DFT results

| crystal | symmetry | system | method | remark | ionization potential [eV] | measured |
|---|---|---|---|---|---|---|
| BiSbTe3 | No. 12 | 2D form, number of layers: 1 | LDA | - | 5.4 | - |
| FeAlF5 | No. 71 | (100) face, 7.2 Å thick film | vdW-DF-C09 | - | 4.7 | - |
| Ge2SiH | - | 2D form, Cl-terminated in place of the outermost H | r²SCAN | - | 6.0 | - |
| MgSb2O6 | P42/mnm | (100) surface, 9.5 Å film | r²SCAN | - | 8.6 | - |
| wurtzite magnesium oxide | No. 186 | (10-10) face, 11.4 Å thick film | MS2 | - | 5.5 | MgO (Fm-3m): ionisation energy = 6.7 eV (MIES) |
| ordered GaAs0.6Sb0.4 | No. 8 | (010) face, 4.2 Å thick film | PBE+D3(BJ) | - | 5.0 | - |
| SnSi2CGe2 | No. 44 | (100) face, 3.8 Å thick film | PBEsol | - | 4.9 | - |
| SnGeSi | No. 44 | (100) face, d_slab = 4.1 Å, hydrogen termination | PBE | - | 4.9 | - |
| ScInN2 | P4/mmm | (110) surface, 9.1 Å film | PBE | - | 3.6 | - |
| MoW3S4Te4 | - | 2D form | PBE | doubtful | 5.8 | - |
| B6P | R-3m | (0001) surface, 7.9 Å film | PBE | - | 5.5 | - |
| Cd2HgS2Te | No. 156 | (11-20) face, 6.4 Å thick film | PBEsol | - | 5.5 | - |
| Bi2Sb4Se6Te3 | No. 12 | 2D form, number of layers: 1 | PBE+D3(BJ) | - | 5.4 | - |
| ordered GaSe0.5S0.5 | No. 160 | 2D form, number of layers: 1 | PBE+D3(BJ) | doubtful | 5.9 | - |
| rosiaite (lead metaantimonate) | - | (11-20) face, 10.8 Å thick film | PBE | - | 7.2 | - |
| SnSSe | P3m1 | sheet, 3 layers | LDA | doubtful | 6.2 | - |
| MgZnSSe | P3m1 | (11-20) surface, 10.1 Å film | PBE0@PBE | - | 7.1 | - |
| In2AlSb3 | No. 119 | (100) face, 6.9 Å thick film | PBE | - | 4.7 | - |
| 1T-SnSe2 | P-3m1 | sheet, 4 layers | HSE06@PBE | - | 6.3 | - |
| SO6I2 | C2/c | sheet, 1 layer | HSE06@PBE | - | 8.3 | - |
| KC | No. 71 | (100) face, 9.3 Å thick film | HSE03 | - | 4.5 | - |
| boron phosphide (BP) | - | 2D form | PBE | - | 5.1 | - |
| Cd3SeTe2 | No. 119 | (100) face, 9.0 Å thick film | HSE06@PBE | - | 5.8 | - |
| Al3PAs2 | No. 156 | (11-20) face, 9.9 Å thick film | r2SCAN+D3(BJ) | - | 5.7 | - |